Computed values

Experimentally, unstrained SiC (6H, P63mc) has a hole mass of 1 m_e. Within PBE+D3(BJ), trigonal SiC (P3m1, No. 156) (under biaxial strain of +1.5% in the (10-10) plane) is found to have a hole mass (harmonic mean over directions) of 0.592 m_e.

Within PBEsol, WC-type NbN is found to have a lowest optical phonon at the zone centre (negative if imaginary) of 525.7 cm⁻¹.

Within PBEsol, rhombohedral Si5Ge2Sn3 (R3m, No. 160) (under biaxial strain of -4.5% in the (0001) plane, other dimensions fixed) (remark: doubtful) is found to have a density of states within about 0.2 eV of the Fermi level of 0.216 states/eV per atom and an energy relative to the unstrained cell of 52.03 meV/atom.

Within GFN1-xTB (tight binding), orthorhombic W2MoS9 (Cmmm, No. 65) (under an applied pressure of 1 GPa) is found to have a density of states within about 0.4 eV of the Fermi level of 0.313 states/eV per atom.